## amorphous Ta2O5 with 4.7 OH per nm², HfCl4 adsorbed on a full inhibitor layer of butanethiol (bound by BuSH + OH* → C4H9S* + H2O; 3.1 per nm²), 1.27 nm² cell
optB88-vdW//r2SCAN+rVV10 results
remark: not checked against measurements; one patch of a glass that a learned potential made; the slab has a lower form
adsorption energy for molecular (undissociated) adsorption, negative if favorable: -1.43 eV

## Pd(110) substrate with a pseudomorphic Os coating, film thickness 1 ML
r2SCAN+rVV10 results
remark: the program warned about an electronic state; the slab's magnetism may be an artefact
work function Φ: 4.94 eV
d_min(first layer–Pd_sub): 2.54 Å
Bader partial charge per atom in the first layer: 0.13 e
top-layer spin magnetic moment per atom (Hirshfeld, absolute value): 0.74 μ_B
E_d − E_F of the surface layer: -1.59 eV

## gas-phase reaction CoCl2(SMe2) → CoCl2 + Me2S
PBE0-D3(BJ) results
d_reactant(Co-S), leaving ligand: 2.370 Å
Wiberg-Mayer bond order to the leaving group (total): 0.36
relaxed stretching force constant of the bond being broken: 81 N/m
q_Bader(leaving ligand) in the reactant: 0.18 e
unrelaxed electronic dissociation energy: 124 kJ mol⁻¹

## reaction MoCl5(g) + SiHCl3(g) → Mo(SiCl3)Cl4(g) + HCl(g)
transition-state theory with Eckart tunneling on r2SCAN-D4//ωB97X-D3(BJ) results
remark: not checked against measurements
log₁₀ of the second-order rate constant (cm³ molecule⁻¹ s⁻¹) in the infinite-pressure limit at 100 °C: -29.7
log₁₀ of the second-order rate constant (cm³ molecule⁻¹ s⁻¹) in the infinite-pressure limit at 200 °C: -26.8
log₁₀ of the second-order rate constant (cm³ molecule⁻¹ s⁻¹) in the infinite-pressure limit at 300 °C: -24.8
log₁₀ of the second-order rate constant (cm³ molecule⁻¹ s⁻¹) in the infinite-pressure limit at 400 °C: -23.4

## amorphous SiO2 surface bearing 4.1 OH groups per nm², WF6 adsorbed on a full inhibitor layer of (dimethylamino)trimethylsilane (bound by SiMe3(NMe2) + H* → SiC3H9* + C2H7N; 2.8 per nm²), less one molecule per cell,, 1.45 nm² surface unit cell
optB88-vdW//r2SCAN+rVV10 results
remark: not checked against measurements; one patch of a glass that a learned potential made; the slab has a lower form
adsorption energy for molecular (undissociated) adsorption, negative if favorable: -0.51 eV

## Ru(0001) with an adatom, reaction Ru(CO)3* + CO(g) → Ru(CO)4* at the added Ru atom (originally bonded to 3 Ru), 1.57 nm² cell
RPBE//r2SCAN+rVV10 results
remark: not checked against measurements; a state may be metastable; its electronic state is in doubt
reaction energy of the ligand's uptake: -1.01 eV

## isolated neutral Ge–Kr diatomic system, most stable electronic state found, E = 0 for the dissociated atoms
scalar-relativistic MP2 results
remark: not checked against measurements
pair potential V(r) at r = 0.35 Å: 5024.0 eV
pair potential V(r) at r = 0.4 Å: 3518.1 eV
pair potential V(r) at r = 0.45 Å: 2514.5 eV
pair potential V(r) at r = 0.5 Å: 1838.5 eV
pair potential V(r) at r = 0.6 Å: 1057.0 eV
pair potential V(r) at r = 0.7 Å: 586.1 eV

## dissociative electron attachment to gas-phase GeCl2(OH2) giving GeCl(OH2)⁻ (a weakly bound complex of fragments) + Cl
CCSD(T)//ωB97X-D3(BJ) results
remark: not checked against measurements
thermodynamic threshold energy at 0 K: 2.80 eV

## a-Si3N4 with 4.3 NH2/nm² and 4.3 NH/nm², reaction N-H* + Ru(EtCp)2 → N-Ru(EtCp)* + EtCpH (Ru(EtCp)2 = bis(ethylcyclopentadienyl)ruthenium) at a full inhibitor layer of pivalic acid (bound by tBuCOOH + NH2* → C5H9O2* + NH3; 3.4 per nm²), 1.16 nm² surface unit cell
HSE06-D3(BJ)//r2SCAN+rVV10 results
remark: not checked against measurements; a structure isn't fully relaxed; from a constrained structure, not a true saddle; its edge-sharing tetrahedra may be unusually reactive; one patch of a glass that a learned potential made; the slab has a lower form
transition-state energy referenced to the reactants at infinite separation: 9.62 eV
activation energy from the adsorbed state: 10.25 eV
TS energy on the inhibited surface relative to that on the uninhibited surface, each at its best site: 7.94 eV

## the reaction CHOH* → COH* + H* on Ir(211)
rev-vdW-DF2 results
remark: this method missed its lab check
reaction barrier measured from the adsorbed reactant: 0.38 eV

## one added water molecule (whole or as two hydroxyls) in amorphous In-Ga-Zn oxide (In:Ga:Zn = 3:1:1), at a site beside a void where it rests at charge 0 as two hydroxyls, with O bonded to In at 2.18 Å, In at 2.25 Å, In at 2.27 Å, and O bonded to In at 2.20 Å, In at 2.21 Å, Fermi level at the conduction band minimum, against water vapour
DD-PBE0 results
remark: a learned potential made the glass; not checked against measurements, and a related check on crystals missed; without dispersion; one site in one model
formation energy of the defect in the 0 charge state: -1.27 eV

## 4H-SiC(000-1) with single-bilayer steps and hydrogen passivation everywhere but the reaction site, reaction H2(g) + Cl* → H* + HCl(g) (exchange with a surface group; the two bonds swap partners) at a surface Si atom at a step's edge, H on an adjacent Si, 2.62 nm² surface cell
transition-state theory on rev-vdW-DF2//r2SCAN+rVV10 results
remark: not checked against measurements
log₁₀ of the rate of crossing the barrier from the gas, per free site, in s⁻¹, at p = 1 Torr and T = 1100 °C: -3.7
log₁₀ of the rate of crossing the barrier from the gas, per free site, in s⁻¹, at p = 1 Torr and T = 1350 °C: -2.3
log₁₀ of the rate of crossing the barrier from the gas, per free site, in s⁻¹, at p = 1 Torr and T = 1600 °C: -1.3

## interstitial fluorine in amorphous indium gallium zinc oxide (In:Ga:Zn = 5:1:6), at a site where it rests at charge -1 as a fluoride ion, with F bonded to Ga at 1.98 Å, Zn at 2.10 Å, In at 2.60 Å, Fermi level at the conduction band minimum, against ½F2
HSE06 (relaxed in HSE06) results
remark: a learned potential made the glass; not checked against measurements; one site in one model
formation energy of the defect in the -1 charge state: -2.87 eV

## bare, unpassivated (100) TiN, N atom (in C2H6N; bonded to 2 C, and to Ti of the surface) of the adsorbed product of the step HfCp(NMe2)3 → Hf(C5H5)(NMe2)2* + NMe2*, adsorbate coverage of 0.86 per nm²
r2SCAN on r2SCAN+rVV10 geometries results
remark: the program warned about the relaxation's electronic state; the product may have lower forms
N Bader charge (ground state): -1.24 e

## freestanding (100)-oriented monoclinic Hf0.5Zr0.5O2 (P21/c) thin film with a thickness of 6 cation layers, Hf and Zr on alternating planes, each surface covered with 2 H2O per 27 Å² cell
one-shot HSE06 on r2SCAN+rVV10 orbitals and geometries results
remark: not checked against measurements
energy with respect to the bulk monoclinic (P21/c) phase and isolated H2O at 0 K: -5.4 meV per cation

## W monovacancy in a-W4N, averaged over sites
RPBE on r2SCAN geometries results
remark: not checked against measurements; a learned potential made the glass; sites were chosen for an easy hop of the host's atom
defect formation energy with the W chemical potential taken from bulk W: 2.27 eV

## Cu2Cd Laves phase [No. 194], monocrystalline with (10-10) top facet, current flow in the plane of that facet and normal to [-12-10], zero surface specularity
r2SCAN + a Boltzmann size-effect model results
remark: not checked against measurements; its bulk resistivity comes from a calculation that missed its lab check
resistivity of a 5 nm wide square wire at 295 K: 30.4 μΩ-cm
resistivity of a 10 nm wide square wire at 295 K: 19.2 μΩ-cm
resistivity of a 20 nm wide square wire at 295 K: 13.5 μΩ-cm

## CHCHCHC* → CHCHCH* + C* on Si-terminated TiSi2(111) in the C54 structure
rev-vdW-DF2 results
remark: the saddle has no imaginary mode on a rigid slab; the barrier may be too low, as DFT didn't follow the whole path
C–C distance at the transition state (breaking bond): 2.34 Å
transition-state net Bader charge of the adsorbate: -3.62 e
ZPE difference between transition state and initial state: -0.11 eV

## aqueous cleavage of the Si-O bond of Si(CH3)(OCH3)(CH2OC(O)(C(CH3)(=CH2)))-OCH3 by OH⁻, associative pathway, 3 additional explicit waters, etchant concentration 1 mol/L
B3LYP-D4/C-PCM results
remark: this method missed its lab check
Gibbs free energy increase at 25 °C between the two points that define the ωB97M-V barrier: 60.9 kJ mol⁻¹

## bare amorphous InGaZnO4, N atom (bonded to 2 C and Hf, and to Zn of the surface) of intact adsorbed HfCp(NMe2)3, coverage 0.86 per nm²
PBEsol ΔSCF on r2SCAN+rVV10 geometries results
remark: not checked against measurements; one small patch, and a learned potential made the glass
shift in N 1s core-electron binding energy (CEBE) from N coordinated to 2 C and one Hf in an isolated HfCp(NMe2)3 molecule: 1.21 eV

## Ba3Hf2O7 in the Ruddlesden-Popper structure, stress-free, space group I4/mmm, the ideal Ruddlesden-Popper cell's axes a ≤ b, single domain at 0 K and fixed strain
LDA results
static dielectric constant ε_0 in the a direction: 39.8
static dielectric tensor component ε_bb: 39.8
total (ionic + electronic) dielectric constant in the c direction: 22.3

## isolated neutral Al–Ru diatomic system, lowest-lying state found, unrestricted orbitals
scalar-relativistic CCSD(T) results
remark: unlike r2SCAN's
number of spin-up minus spin-down electrons with the atoms 2 Å apart: 3

## gas-phase dissociative ionization e⁻ + SiMe3(vinyl) → SiMe2(vinyl)⁺ + CH3 + 2 e⁻
PBE0-D3(BJ)//ωB97X-D3(BJ) results
remark: not checked against measurements
thermodynamic threshold energy at 0 K: 9.88 eV

## Al [No. 225], relaxed [111] tensile loading at a fixed hydrostatic pressure of −2 GPa, stress and strain measured from equilibrium at that pressure
r²SCAN results
transverse strain ε_⊥ orthogonal to [1-10] and the load under an applied tensile strain of 1%: -0.3 %
transverse strain ε_⊥ orthogonal to [1-10] and the load under an applied tensile strain of 2.5%: -0.6 %
transverse strain ε_⊥ orthogonal to [1-10] and the load under an applied tensile strain of 5%: -1.2 %
transverse strain ε_⊥ orthogonal to [1-10] and the load under an applied tensile strain of 7.5%: -1.6 %
transverse strain ε_⊥ orthogonal to [1-10] and the load under an applied tensile strain of 10%: -2.0 %
transverse strain ε_⊥ orthogonal to [1-10] and the load under an applied tensile strain of 12.5%: -2.3 %

## bare Co(0001), Cl atom (in Cl2Si; bonded to Si) of reacted Si2Cl6 (split into Cl3Si2 (on Co) and 3 × Cl (on Co)), coverage 1.19 per nm²
RPBE ΔSCF on r2SCAN+rVV10 geometries results
remark: not checked against measurements; other products may be lower
BE(Cl 2p3/2) + Φ(adsorbate-free surface) − BE(Cl 2p3/2, Cl bonded to Si in Si2Cl6 gas): -2.60 eV

## the gas-phase abstraction Ru(C6H6)(chd) + H → Ru(cyclo[CH2CHCHCHCHCH])(C6H6) + H2, chd: 1,3-cyclohexadiene
PW6B95-D3(BJ)//ωB97X-D3(BJ) results
remark: the same calculation in ωB97M-V missed its lab check on transition metals' reaction enthalpies
enthalpy of reaction at 298 K: -84.4 kJ mol⁻¹

## the gas-phase reaction RuCp2 → RuCp + Cp
ωB97M-V//PBE0-D3(BJ) results
remark: not checked against measurements; unsure, as CCSD(T) disagrees
reaction enthalpy at 298 K: 577.7 kJ mol⁻¹

## vacancy-compensated Sr-doped Pca2₁ Hf0.5Zr0.5O2, Sr on 3.12% of cation sites and vacancies on 1.56% of O sites, Zr16Hf15SrO63 SQS (one configuration), (001) film, in-plane strain -1% biaxial, single domain, long axis labelled 1, polarization axis labelled 3 with its sense taken from the fluorite parent
GGA-PBEsol results
remark: not checked against measurements
piezoelectric tensor component e33: -1.13 C/m²
piezoelectric tensor component e31: -0.97 C/m²
piezoelectric tensor component e32: -1.64 C/m²
piezoelectric tensor component e15: -0.12 C/m²
piezoelectric tensor component e24: 0.72 C/m²

## HfO2 (Pca2₁), (011)-oriented film, ε = +1% (biaxial), monodomain, x1 along the long cell axis, x3 along P referenced to fluorite
r²SCAN results
remark: not checked against measurements
elastic stiffness coefficient c11 (Voigt notation): 335 GPa
elastic stiffness coefficient c22 (Voigt notation): 401 GPa
elastic stiffness coefficient c33 (Voigt notation): 398 GPa
elastic stiffness coefficient c23 (Voigt notation): 124 GPa
elastic stiffness coefficient c13 (Voigt notation): 89 GPa
elastic stiffness coefficient c12 (Voigt notation): 124 GPa

## rupture of the Si–N linkage upon HF2⁻ attack on Si(NH2)2F–NHSiH3 (a molecular model of silicon nitride) in aqueous media, associative pathway, 6 additional explicit waters, etchant concentration 1 mol/L
B3LYP-D4/C-PCM results
remark: this method missed its lab check; probably overstates the barrier, as another protonated group would leave first; ωB97M-V's Si-N barriers are far below those from measured etch rates
Gibbs free energy increase at 25 °C between the two points that define the ωB97M-V barrier: 47.2 kJ mol⁻¹

## (31-41) twin–matrix interface in TiB2 (structure type AlB2)
PBEsol + Landauer transport results
remark: the same calculation in r2SCAN missed its lab check on pure metals' clean boundaries; its magnetic state is unsure
ASR (area-specific resistance): 3.76 fΩ m²
average electron reflection coefficient: 56.4 %
conductance per area from the Landauer formula: 0.1498 ×10¹⁵ S/m²

## aqueous cleavage of the Si-O bond of Si(CH3)-O at a corner of the cage Si4O6, whose other corners bear H (a cluster model of a low-k organosilicate) by HF with H3O⁺, 3 additional explicit water molecules, 1 M preassociated etchant, associative pathway
ωB97M-V/SMD//B3LYP-D4 results
remark: this method missed its lab check; the change with temperature is unreliable
ΔG‡ at 80 °C (maximum rise in G from the reactants or any prior minimum): 85.8 kJ mol⁻¹
log10 of the per-bond transition state theory rate in s⁻¹ at 80 °C with 1 M preformed etchant complex: 0.2